Simulation summary

| Formula | Space group | Case | Theory | Remark | Isotropic ²⁷Al hyperfine coupling a [MHz] | Axial ²⁷Al hyperfine coupling b (A∥ = a + 2b) [MHz] |
|---|---|---|---|---|---|---|
| aluminum nitride | - | H<sub>i</sub>-Be<sub>Al</sub> pair, charge -1, spin 1/2, about Cs symmetry, nucleus: Al with 4 N at 1.87 to 1.91 Å, 3.86 Å from the atom with the most spin, mean of 2 alike | PBEsol on HSE06 geometries | this charge is never the stable one; the isotropic part lacks core polarization | 50.4 | 3.71 |
| θ-Al2O3 | C2/m | vacancy of Al next to interstitial H, charge 0, spin 1, on the Al site with 4 O at a mean 1.77 Å, about C1 symmetry, nucleus: Al with 4 O at 1.75 to 1.80 Å, 3.4 Å from the atom with the most spin | DD-PBE0 on HSE06 geometries | the isotropic part lacks core polarization | -8.39 | -0.31 |